1. film of Ta$_{0.6}$Ba$_{0.4}$O$_{1.9}$ on GaN: r²SCAN with hybrid band edges (remark: a learned potential made the glass; this method failed a lab check: barrier for electrons) electron barrier 1.937 eV
2. interface between CrB$_2$ and 4H-SiC(000$\bar{1}$): r²SCAN with HSE06 band edges (remark: this method failed its lab check) electron barrier 0.98 eV, hole barrier 2.15 eV
3. interface between TaPt$_2$ and InAlP$_2$(001): r²SCAN with HSE06 band edges (remark: this method failed its lab check) electron barrier 1.21 eV, hole barrier 1.02 eV
4. P63/mmc PtSb(10-11) on P21/m ZrS3(001): r²SCAN+rVV10 with HSE06 band edges (remark: this method failed a lab check: a barrier's change between two metals on one substrate) electron barrier 0.19 eV, hole barrier 1.78 eV
5. NdS$_2$(100) covered by PtSi(100): r²SCAN+rVV10 with HSE06 band edges (remark: this method failed a lab check: a barrier's change between two metals on one substrate; 4f levels left out) electron barrier -0.06 eV, hole barrier 1.07 eV
6. TiS$_2$/ML GeS: r²SCAN+rVV10 with HSE06 band edges (remark: this method failed a lab check: a barrier's change between two contacts, against spectra) electron barrier 2.151 eV, hole barrier 0.249 eV
7. interface between VGe$_2$ and InGaAs$_2$(001): r²SCAN with HSE06 band edges (remark: this method failed its lab check) electron barrier -0.06 eV, hole barrier 0.58 eV
8. interface between Zr$_3$Au and SiGe(110): r²SCAN with HSE06 band edges (remark: this method failed its lab check) electron barrier 0.56 eV, hole barrier 0.47 eV
9. interface between NiAs and BeTe(001): r²SCAN with HSE06 band edges (remark: this method failed a lab check: a barrier's change between two contacts on one III–V crystal; this method failed a lab check: a barrier's change between two nitrides or other such compounds on Si or Ge) electron barrier 1.95 eV, hole barrier 0.46 eV
10. interface between TiSe and 3C-SiC(110): r²SCAN with HSE06 band edges (remark: this method failed its lab check) electron barrier 0.48 eV, hole barrier 1.74 eV
11. monolayer PdS2 on Cu3Au(111): r²SCAN+rVV10 with HSE06 band edges (remark: this method failed a lab check: a barrier's change between two contacts, against spectra) electron barrier 0.526 eV, hole barrier 1.711 eV
12. Ru(0001) on BeO(10$\bar{1}$0): r²SCAN+rVV10 with HSE06 band edges electron barrier 5.46 eV
13. interface between Nb$_3$Ge and CdZnTe$_2$(110): r²SCAN with HSE06 band edges (remark: this method failed its lab check) electron barrier 0.53 eV, hole barrier 0.94 eV
14. Sn(101)/ML InSe: r²SCAN+rVV10 with HSE06 band edges (remark: this method failed a lab check: a barrier's change between two contacts, against spectra) electron barrier 0.38 eV, hole barrier 2.032 eV
15. Nb(110) on Si$_2$N$_2$O(110): r²SCAN+rVV10 with HSE06 band edges electron barrier 3.39 eV
16. TiN on 4H-SiC(0001): r²SCAN with HSE06 band edges (remark: this method failed its lab check) electron barrier 1.72 eV, hole barrier 1.42 eV
17. CsN$_3$(101) covered by Nb$_6$C$_5$(11$\bar{1}$): r²SCAN+rVV10 with HSE06 band edges (remark: this method failed a lab check: a barrier's change between two metals on one substrate) electron barrier 1.09 eV, hole barrier 4.31 eV
18. Pd(111) on YF$_3$(010): r²SCAN+rVV10 with HSE06 band edges electron barrier 4.35 eV
19. Lu$_2$Ti$_2$O$_7$(100) covered by MgPd(100): r²SCAN+rVV10 with HSE06 band edges (remark: this method failed a lab check: a barrier's change between two metals on one substrate) electron barrier 0.84 eV, hole barrier 3.43 eV
20. interface between V$_3$B$_2$ and ZnO(000$\bar{1}$): r²SCAN with HSE06 band edges (remark: this method failed its lab check) electron barrier 0.13 eV, hole barrier 2.37 eV
21. Ti$_3$C$_2$Cl$_2$/ML SnSe$_2$: r²SCAN+rVV10 with HSE06 band edges (remark: this method failed a lab check: a barrier's change between two contacts, against spectra) electron barrier 0.19 eV, hole barrier 1.245 eV
22. CaMg$_2$Sb$_2$(10$\bar{1}$1) covered by YAg(111): r²SCAN+rVV10 with HSE06 band edges (remark: this method failed a lab check: a barrier's change between two metals on one substrate) electron barrier 0.46 eV, hole barrier 0.71 eV
23. Ag(111) on baddeleyite-type ZrO$_2$(001): r²SCAN+rVV10 with HSE06 band edges electron barrier 1.13 eV
24. hexagonal MoTe$_2$(0001) covered by Ta$_2$C(0001): r²SCAN+rVV10 with HSE06 band edges (remark: this method failed a lab check: a barrier's change between two metals on one substrate) electron barrier 0.41 eV, hole barrier 0.80 eV
25. interface between ScGa and AlGaN$_2$(000$\bar{1}$): r²SCAN with HSE06 band edges (remark: this method failed its lab check) electron barrier 1.87 eV, hole barrier 2.32 eV
26. interface between Hf and Si(110): r²SCAN with HSE06 band edges electron barrier 0.32 eV, hole barrier 0.80 eV [measured: Hf on Si: Schottky barrier for electrons 0.58 eV (n-type Si), Schottky barrier for holes 0.6 eV (p-type)]
27. Pd(001) on NaCl(110) (rock salt structure): r²SCAN+rVV10 with HSE06 band edges electron barrier 2.86 eV
28. ZnF$_2$(100) covered by TbAs(100): r²SCAN+rVV10 with HSE06 band edges (remark: this method failed a lab check: a barrier's change between two metals on one substrate; 4f levels left out) electron barrier 0.98 eV, hole barrier 5.18 eV
29. interface between TiSi$_2$ and α-Ga$_2$O$_3$(0001): r²SCAN with HSE06 band edges (remark: this method failed its lab check) electron barrier -0.02 eV, hole barrier 4.64 eV
30. amorphous Al0.5Ga0.5O1.09N0.27 on 4H-SiC: r²SCAN with hybrid band edges (remark: a learned potential made the glass; this method failed a lab check: barrier for electrons) electron barrier -0.413 eV
31. interface between ZrC and GaN(000$\bar{1}$): r²SCAN with HSE06 band edges (remark: this method failed its lab check) electron barrier 0.65 eV, hole barrier 2.51 eV
32. MgS(100) covered by NiSi$_2$(110): r²SCAN+rVV10 with HSE06 band edges (remark: this method failed a lab check: a barrier's change between two metals on one substrate) electron barrier 1.94 eV, hole barrier 1.89 eV